Calculated properties

LAK run on Pd4Cu2InSn in Cmmm (remark: doubtful: it includes the strain energy of another functional's geometry) finished: energy of mixing from Pd2CuIn and Pd2CuSn in the I4/mmm structure = -3.063 meV/atom